First-principles data

According to transition-state theory on optB88-vdW//r2SCAN+rVV10, GeCl4 adsorbed on dried amorphous SiO2, with strained, exposed Si and 1.4 free OH per nm² (1.45 nm² cell, gas at 10 Pa) (remark: not checked against measurements; one patch of a glass that a learned potential made; the slab has a lower form) has a log10 of the fractional coverage of physisorbed or chemisorbed intact molecules in equilibrium with the gas at 250 °C, not counting reactions of -5.7.